r2SCAN+rVV10 gives the ligand transfer F* + BCl3 → Cl* + BFCl2, which hands Cl to a top Ga atom (originally bonded to 3 F and 2 O; already with 1 Cl in place of as many F) on F-terminated β-Ga₂O₃(010) (11.6 F/nm²) (1.37 nm² surface cell) (remark: the ligand ends on another atom; the surface is metastable, as it has a lower form) a Cl-Ga distance in the product between the atoms that were meant to bond of 3.51 Å.